According to r2SCAN+rVV10 with HSE06 band edges, F on Se's site in CsCdAsSe3 (P21/c) (site 4e at 0.21 0.11 0.47, in the growth that favours it most) (remark: further charges may be stable) has a defect formation enthalpy with the Fermi energy at midgap of 1.45 eV.
At the r2SCAN with HSE06 band edges level, a vacancy on the Cd sublattice (V_Cd) in tetragonal CdMgSi2P4 (I-4) shows an unpaired electron count at charge -1 of 1 and an unpaired electron count at charge -2 of 0.00.
According to r2SCAN, a randomly mixed alloy of Mg2Ge0.743Si0.257 (Fm-3m) has a mean first-shell distance R for Mg–Ge pairs of 2.76 Å and a mean first-shell distance R for Mg–Si pairs of 2.75 Å.
According to r2SCAN+rVV10, triclinic AuSO4 (gold(II) sulfate) (P-1) has a shortest S–O bond length of 1.43 Å and a shortest Au–O bond length of 2.01 Å.